DFT results

We ran rev-vdW-DF2 on nickel cluster (n = 2) on a monolayer MoS2 support (not reacted with the substrate) (remark: the same calculation in r2SCAN+rVV10 missed its lab check) and found that its energy of the heaped or upright form less the flat-lying form is 1.96 eV.
We ran HSE06 ΔSCF on r2SCAN+rVV10 geometries on a surface Ti atom (bonded to 6 O; 1.5 Å below the adsorbate-free surface's top heavy atom) beside the adsorbed product of the step O-H* + MoO2Cl2 → O-MoO2Cl* + HCl on OH-terminated anatase TiO2(001) (4.7 terminal OH nm⁻²) (coverage 0.78 × 10¹⁴ cm⁻²) (remark: its lab check passed, but had no case like this; the real surface's full reconstruction is left out; the product may have lower forms; less sure for a transition metal in a compound) and found that its XPS chemical shift of Ti 2p3/2 from the substrate component is -0.12 eV.
We ran r2SCAN+rVV10 on a shorted capacitor of wurtzite GaN (0001) between Ta(110) electrodes (8 cation planes thick, bcc Ta strained to fit the film, single domain, at the interface that the polarization points away from) (remark: not checked against measurements; an interface reacted) and found that its density of atomic contacts across the interface between film-side N and electrode-side Ta is 43.4 per nm², its min. contact length (film N to electrode Ta) is 2.03 Å, its avg. contact length, film N to electrode Ta is 2.13 Å, its density of atomic contacts across the interface between film-side Ga and electrode-side Ta is 34.2 per nm², its min. contact length (film Ga to electrode Ta) is 2.63 Å and its avg. contact length, film Ga to electrode Ta is 2.94 Å.
We ran rev-vdW-DF2 on r2SCAN+rVV10 geometries on the reaction Y-O + H2O → Y-OH + H-O of one molecule with one Y-O bond in Y2O3 in non-crystalline form (at one 3.91 Å bond chosen for a low-lying TS, where the attacked Y has 5 O neighbors and the leaving O has 3 Y, at 81°, 89° and 136° to the bond) (remark: the same calculation in r2SCAN+rVV10 missed its lab check on reaction energies; a learned potential made the glass; other bonds change too; the search is unsure in glasses with a metal; the molecule falls apart with no barrier; the attacked bond doesn't fully break; counted from a lower form of the glass) and found that its energy change on reaction, starting from the free gas and the gas-free glass (negative when favoured) is -1.04 eV.
We ran r2SCAN on Zr5Ir3 (P63/mcm, hexagonal) (r2SCAN-relaxed structure) and found that its ballistic-limit conductance per cross-sectional area, current crossing the (0001) plane is 0.538 ×10¹⁵ S/m², its ballistic-limit conductance per cross-sectional area, current crossing the (10-10) plane is 0.281 ×10¹⁵ S/m², its ballistic-limit conductance per cross-sectional area, current crossing the (11-20) plane is 0.280 ×10¹⁵ S/m² and its ballistic-limit conductance per cross-sectional area, current crossing the (10-11) plane is 0.483 ×10¹⁵ S/m².
When the gas-phase reaction Ga(OEt)3 + H2S → Ga(OEt)2(SH) + EtOH is calculated with PBE0-D3(BJ) (remark: not checked against measurements; the reactants first form a complex; the barrier from the reactants' complex may be much higher), the enthalpy of activation, ΔH‡, at T = 298 K for a single step, with separated reactants as the zero of enthalpy is -33.0 kJ mol⁻¹ and the activation entropy ΔS‡ at 298 K and 1 bar, elementary step, referenced to the isolated reactants is -155 J/(mol K).
When C2H2 adsorbed on Si-terminated Mo5Si3(110) is calculated with rev-vdW-DF2, the d(C_ads–Si_surf), shortest is 1.86 Å, the d(C_ads–Mo_surf), shortest is 2.43 Å, the r_max(C–H), adsorbate-internal bonds is 1.10 Å and the d(C–C) in the adsorbate is 1.40 Å.
We ran DD-RSH-CAM on B on N's site in wurtzite GaN (P63mc) and found that its (0/4+) transition level above the valence band is 1.75 eV, its (0/4+) transition level below the conduction band is 1.89 eV, its (−/0) acceptor level above the valence band is 2.16 eV, its (−/0) acceptor level below the conduction band is 1.47 eV, its (2−/−) double acceptor level above the valence band is 2.82 eV and its (2−/−) double acceptor level below the conduction band is 0.81 eV.
We ran HSE06 on normal O site near the interface of an amorphous HfO2 film on amorphous In3GaZn2O8 (2.0 Å into the amorphous HfO2 from interface 1, total charge +1, reaction: O-H → H on another O, sought towards the channel's middle) (remark: one path at one site in one model; a higher saddle may be missing; more than one step, with one saddle converged; the end differs between HSE06 and r2SCAN; not checked against measurements) and found that its reverse reaction barrier is 0.67 eV.
When an O atom (neighbours Ga at 1.81 Å (which has 4 O), Ga at 1.90 Å (4 O), In at 2.14 Å (6 O)) in a-InGaZnO4 (low density, 5.53 g/cc) (no defects, quench #1, broadening = 1 eV, energy calibrated to expt. ZnO peak) is calculated with r2SCAN with half a core hole (remark: not checked against measurements; a learned potential made the glass), the σ_peak (O K-edge absorption, 1st of 4 peaks) is 0.78 Mb, the σ_abs at O K-edge peak 2 of 4 is 1.32 Mb, the oxygen K-edge X-ray absorption cross section at peak 3 of 4 is 1.07 Mb and the O K-edge absorption cross section at the 4th of 4 peaks is 0.41 Mb.
When a 5-layer stack of BN in Ab Ba Ac Cb Bc stacking (stacking notation starts at the bottom, capitals mark anions) is calculated with rev-vdW-DF2 (remark: not checked against measurements), the interplanar spacing across the van der Waals gap between layers 1 and 2 from the bottom is 3.284 Å, the interplanar spacing across the van der Waals gap between layers 2 and 3 from the bottom is 3.259 Å, the interplanar spacing across the van der Waals gap between layers 3 and 4 from the bottom is 3.262 Å and the interplanar spacing across the van der Waals gap between layers 4 and 5 from the bottom is 3.288 Å.
When SiCl* → Cl* + Si* on Ni(111) is calculated with RPBE//rev-vdW-DF2 (remark: not checked against measurements), the reaction energy relative to isolated adsorbed species, without coadsorbate interactions is 0.39 eV.
When adsorbed CH3 on Al-terminated Al3Ta(110) is calculated with RPBE//rev-vdW-DF2 (remark: the same calculation in rev-vdW-DF2 missed its lab check on binding energies), the harmonic Gibbs free energy of adsorption at 10 Pa and 200 °C is -0.65 eV, the harmonic Gibbs free energy of adsorption at 10 Pa and 300 °C is -0.44 eV and the harmonic Gibbs free energy of adsorption at 10 Pa and 400 °C is -0.22 eV.
When Na solute in Ru (P63/mmc, hexagonal) is calculated with optB86b-vdW on r2SCAN geometries (remark: the same calculation in r2SCAN missed its lab check on differences between solutes), the equilibrium activation energy for diffusion by the vacancy mechanism, relative to its most stable site is 4.62 eV.
We ran r2SCAN with HSE06 band edges on the Ce_Li defect in rhombohedral LiNbO3 (R3c, rhombohedral) (remark: not checked against measurements) and found that its zero-phonon transition energy for hole capture by the q = +2 defect is 3.17 eV, its reorganization energy for hole capture by the q = +2 defect is 0.80 eV, its ⟨ħω⟩ (h⁺ capture, initial q = +2) is 68 meV, its lower bound on the electron–phonon coupling strength (Huang–Rhys S) for hole capture at defect charge +2 is 11.9, its classical nonradiative hole-trapping barrier (defect charge +2 before capture) is 1.74 eV and its emission bandwidth at room temperature for hole capture by a center of charge +2 is 0.59 eV.
We ran PBE0-D3(BJ)//ωB97X-D3(BJ) on gaseous Ga(C5Me5) (name: (pentamethylcyclopentadienyl)gallium) (remark: not checked against measurements; a structure keeps a stray imaginary mode) and found that its adiabatic ionization energy is 7.02 eV.
When one H2 molecule in HfSiO4 in non-crystalline form (one amorphous cell, at its Hf4Si2O6 ring bottleneck, nearest atom 2 Å from the center in the gas-free matrix, minimum penetrant–matrix distance H–O 2.10 Å) is calculated with r2SCAN on r2SCAN+rVV10 geometries (remark: not checked against measurements; a learned potential made the glass), the E_TS − E_gas for permeation (TS: highest point of the easiest path through the glass, gas: free-gas reference state) is 0.53 eV and the bottleneck energy of the easiest diffusion path through the glass, relative to the most stable site is 0.65 eV.
We ran unimolecular rate theory on CCSD(T)//PBE0-D3(BJ) on gaseous Rh(CH2CHCH2)(CO)2 (10 Pa partial pressure, N2 buffer gas at 100 Pa) (remark: the same calculation in ωB97M-V missed its lab check on main-group rates) and found that its log10 of an upper bound on the total one-step unimolecular decomposition rate in s⁻¹ at 100 °C is -7.6, its log10 of an upper bound on the total one-step unimolecular decomposition rate in s⁻¹ at 200 °C is -2.2, its log10 of an upper bound on the total one-step unimolecular decomposition rate in s⁻¹ at 300 °C is 1.2, its log10 of an upper bound on the total one-step unimolecular decomposition rate in s⁻¹ at 400 °C is 3.3 and its lower bound on the temperature at which the total one-step unimolecular decomposition rate reaches 0.01 s⁻¹ is 205 °C.
We ran a collision-limit estimate on CCSD(T)//PBE0-D3(BJ) on the gas-phase reaction Sr(allyl)2 → Sr(allyl) + allyl (remark: not checked against measurements; the program warned about an electronic state) and found that its log10 k_∞ (s⁻¹), upper bound, 200 °C is -7.2, its log10 k_∞ (s⁻¹), upper bound, 300 °C is -2.6 and its log10 k_∞ (s⁻¹), upper bound, 400 °C is 0.6.
When a pair of neutral H and Ta atoms in vacuum (collision: head-on, energy: CM frame, electronic state: lowest found) is calculated with scalar-relativistic LDA (remark: not checked against measurements), the classical turning point at 300 eV is 0.3665 Å, the classical turning point at 1000 eV is 0.2217 Å and the classical turning point at 3000 eV is 0.128 Å.
When a reaction intermediate of RhCl(CO)2(g) + SiH4(g) → Rh(SiH3)(CO)2(g) + HCl(g) (singlet, whose only reacting bonds are the old Rh-Cl and the new Rh-Si, off the path) is calculated with r2SCAN-D4//ωB97X-D3(BJ) (remark: not checked against measurements), the H(298 K) − ΣH(free reactants, 298 K) is -78.7 kJ mol⁻¹.
When an In atom (bonded to 6 O; 2.92 Å from the defect) at interstitial H (charge +1; as a hydroxyl; nearest metals In at 2.6 Å, In at 2.7 Å, In at 2.8 Å, Ga at 2.8 Å and In at 2.9 Å) in amorphous phase of In-Ga-Zn-O with 3:1:2 cation stoichiometry is calculated with r2SCAN (remark: such values missed their lab check, which had only other elements; a learned potential made the glass), the C_Q(¹¹⁵In) is 231 MHz and the electric-field-gradient (EFG) asymmetry η is 0.44.
We ran PBEsol on tetragonal (P42/nmc) HfO2 co-doped with 12.5 at.% Al and 12.5 at.% Ta (cation basis) (stress-free, Hf24Al4Ta4O64 SQS supercell, one configuration) (remark: not checked against measurements; the tetragonal cell is distorted, and is tetragonal only on average) and found that its mean electronic dielectric constant is 5.01.
When the gas-phase dissociative ionization e⁻ + LaCl2(NHMe) → LaCl2⁺ + NHMe + 2 e⁻ is calculated with B2GP-PLYP-D3(BJ)//ωB97X-D3(BJ) (remark: not checked against measurements), the thermodynamic energy threshold E_thr at 0 K is 9.84 eV.